tetragonal CoIrSrSi₂ in I4̄m2, No. 119, Mn-on-Co substitution, 1 in 5; DFT-r2SCAN; lattice constant a 4.042 Å; lattice constant c 10.65 Å; mean distance from the doped site to its 4 nearest neighbours 2.463 Å; change in volume per atom 0.755 %
AlTa₂C MAX phase; DFT-r2SCAN; lattice constant a 3.077 Å; lattice constant c 13.93 Å; vs expt.: a = 3.07, c = 13.8 Å (MAX phase)
tetragonal Zr₄SiGeAs₂Te₄ in I4̄2m, No. 121; BEEF-vdW (remark: doubtful: it includes the strain energy of another functional's geometry); energy of mixing from Zr2GeAsTe2 and Zr2SiAsTe2 in the P-4m2 structure 23.10 meV/atom
orthorhombic NiBaO₂ in Cmcm, No. 63, Ir-on-Ni substitution, 1 in 8; DFT-HSE06; theoretical widest gap near the Fermi level 1.713 eV; theoretical gap between filled and empty levels 1.713 eV; net spin moment of the cell 1 μB; largest spin moment on one atom 0.505 μB
tetragonal Al₂La₃ in P4/mbm, No. 127, Zr-on-La substitution (6-fold site), 1 in 18; DFT-HSE06; density of states within about 0.4 eV of the Fermi level 0.901 states/eV per atom
tetragonal CdMgSSe (1 1 0) surface in P4/mmm, No. 123, 10.9 Å film; DFT-PBEsol; electron affinity 4.93 eV
tetragonal Al₄PdSi (1 1 0) surface in I4₁/amd, No. 141, 8.4 Å film; TM (remark: doubtful: it includes the strain energy of another functional's geometry); surface energy 1.32 J/m2
tetragonal AlAuTe₂ in I4̄2d, No. 122; DFT (LDA); volume 29.1 Å³/atom
GeSi5N8 in I-4, neutral N interstitial, 28-atom cell; DD-r2SCANH; theoretical widest gap near the Fermi level 2.824 eV; theoretical gap between filled and empty levels 2.824 eV; net spin moment of the cell 1 μB; largest spin moment on one atom 0.413 μB
orthorhombic MoYO₃ in Pnma, No. 62; DFT-HSE06 (remark: not the ground state); largest spin moment on one atom 1.926 μB
orthorhombic Fe₅Mn₃ in Pmm2, No. 25; MEAM (force field); bulk modulus 158 GPa
rhombohedral CdS (cadmium sulphide) in R3m, No. 160, (112̄0) face, 8.2 Å film; DFT-HSE06; mean distance to the nearest neighbour 2.480 Å; distance between the film's outermost nuclei 6.589 Å; shortest distance between two atoms 2.450 Å